| Crystal | System | Method | Remark | Product-state length of the newly formed Si–O bond [angstrom] |
|---|---|---|---|---|
| methylated amorphous SiO2 (a model of SiOCH), with 2.8 Si-CH3 and 1.4 OH per nm² | reaction OH* + BuPO3H2 → O2P(OH)Bu* + H2O (BuPO3H2 = butylphosphonic acid), 1.45 nm² cell | r2SCAN+rVV10 | one patch of a glass that a learned potential made; the slab may have a lower form | 1.62 |